Within r2SCAN+rVV10, one triplet O2 molecule in Na₂Si₂O₅ in the amorphous state (at one cell's bottleneck, in a ring of 2 Na, 5 Si and 7 O atoms, centred 2.02 Å from the nearest atom of the undisturbed glass, closest contact O to O 2.37 Å) (remark: a learned potential made the glass; bonds of the glass change; the search can miss sites where the gas takes an electron or reacts; a lower path may be missing) is found to have a site-to-site jump distance across the barrier of 4.7 Å, a largest net host-atom displacement for the hop across the barrier of 1.0 Å, an activation energy for that single hop out of the shallower well (coarser computational settings) of 0.20 eV and a diffusion barrier of that individual hop from its more stable site, with coarser settings of 1.47 eV.
One Cl2 molecule in amorphous TiSi2O6 (at one cell's bottleneck, in a ring of 4 Ti, 5 Si and 9 O atoms, centred 1.96 Å from the nearest atom of the undisturbed glass, closest contact Cl to O 2.65 Å) was studied in r2SCAN+rVV10 (remark: a learned potential made the glass; for the intact gas, which may also react with the glass), where its site-to-site jump distance across the barrier equals 3.7 Å, its largest net host-atom displacement for the hop across the barrier equals 0.6 Å, its activation energy for that single hop out of the shallower well (coarser computational settings) equals 0.26 eV and its diffusion barrier of that individual hop from its more stable site, with coarser settings equals 1.98 eV.